First-principles data

r²SCAN+rVV10 predicts that antipolar orthorhombic (Pbca) HfO2 (clamped to the polar phase's (011) plane at 0% biaxial strain, in its own lowest orientation) has an effective CN of Hf of 6.9, an average bond length of Hf of 2.136 angstrom, an effective CN of O of 3.5 and an average bond length of O of 2.134 angstrom.